EuNbO₂N (Pmc2₁, orthorhombic) | r²SCAN | enthalpy of formation: -2.56 eV per atom